DFT results

| Crystal | Case | Theory | Remark | Gibbs energy barrier at 25 °C (largest rise from the reactants or any minimum reached first) [kJ/mol] |
|---|---|---|---|---|
| oxidative attack of HO2⁻ on the Si–Si bond of the Si(OH)3–SiH2OH cluster model of Si in water | 3 further explicit waters, etchant at 1 mol/L, an alternative to the lowest path found, multistep oxidation | ωB97M-V/SMD//B3LYP-D4 | this method missed its lab check | 28.0 |